Simulation summary

compound & case & method & remark & IE from the bulk valence band edge (two-face mean) [eV] \\
\hline
free-standing (111) slab of monoclinic (P21/c) HfO$_2$ with 10 cation layers & nothing adsorbed on either face & one-shot HSE06 on r2SCAN+rVV10 orbitals and geometries & this method missed its lab check; the k-mesh can miss a band edge & 8.13 \\